Task: estimate the hybrid DFT (HSE06) result for monoclinic KSeO2F (P21/m, no. 11).
Answer: calculated band gap 5.19 eV

Q: What does DFT-PBEsol give for orthorhombic Sr2Ru2Rh3B4 (Fmmm, no. 69)?
A: The density is 7.81 g/cm³ and the states at Fermi level is 0.46 per eV per atom.

Q: What does DFT-PBE give for cubic CsCdBi (P213, no. 198)?
A: The density is 5.61 g/cm³, the energy above competing phases is 14 meV/atom and the cohesive energy is 1.64 eV/atom.

Q: What does G0W0@r2SCAN give for monoclinic Na2TiO3 (P21/c, no. 14) (gap: G0W0)?
A: The calculated least direct gap by G0W0, before the exciton is 6.41 eV.

Task: estimate the DFT-PBEsol result for gamma-MgAgSb.
Answer: product of λ and the phonons' mean square energy 34 meV² and logarithmic mean energy of the phonons that couple 9.1 meV

Task: estimate the r2SCAN+rVV10 result for trigonal CdSn4Te5 (P3m1, no. 156).
Answer: energy of formation -0.32 eV per atom

Q: What does DFT-PBEsol give for ZnAl (P-6m2) (wavelength: 633, thickness: 10)?
A: The least plasma energy over polarisations is 9.39 eV, the ratio of the second-greatest to the greatest of the three principal plasma energies is 0.87, the reflectance at 633 nm is 92 %, the plasmonic quality −ε1/ε2 at 633 nm is 2.88, the lightness L* is 97 and the redness a* is 0.00.

Q: What does DFT-PBEsol give for hexagonal BaGe5 (P6/mmm, no. 191) (wavelength: 800, thickness: 10)?
A: The least plasma energy over polarisations is 2.95 eV, the reflectance at 800 nm is 73 %, the plasmonic quality −ε1/ε2 at 800 nm is 1.27, the lightness L* is 88, the redness a* is 1 and the yellowness b* is 1.

Q: What does DFT (r2SCAN) give for tetragonal La2DyAl (I4/mmm, no. 139) (nonmagnetic calculation) (remark: 4f levels left out)?
A: The calculated band gap is 0.00 eV.

Q: What does DFT (r2SCAN) give for BaZr(AsO4)2 (C2/m)?
A: The density is 4.36 g/cm³, the energy above competing phases is -7 meV/atom and the cohesive energy is 5.41 eV/atom.

Q: What does r2SCAN, under hydrostatic pressure give for zinc blende BAs?
A: The bulk modulus under hydrostatic pressure is 141 GPa.

Q: What does PBEsol, from the optical spectrum give for BaSb3Te4 (Pm-3m) (wavelength: 633, thickness: 10)?
A: The plasma energy of the free electrons is 7.95 eV.